Simulation summary

Calculations on Y2Se2Te (I-4m2) (at 4 GPa) with mBJ yield a calculated smallest valence-to-conduction band gap at the same k-point of 0.949 eV. Calculations on Sn3CuO4 (P4mm, No. 99) with PBE+D3(BJ) yield a V/N of 17.0 Å3/atom. With vdW-DF2, we obtain for ordered Ga0.5Al0.5N (P3m1, No. 156) (+3% isotropic strain within the (0001) plane) a calculated smallest valence-to-conduction band gap at the same k-point of 2.601 eV. When unstrained BN (hexagonal, P63/mmc) is measured, the band gap is 5.95 eV (single crystal, direct). Calculations on h-boron nitride (-1.6% uniaxial strain parallel to [0001]) with PBE0@PBE yield a calculated electronic band gap of 5.39 eV.